- trigonal CuScS2 (space group #156): HSE06, on r2SCAN+rVV10's cells change in the HSE06 band gap for 1% of stretch in the plane 83 meV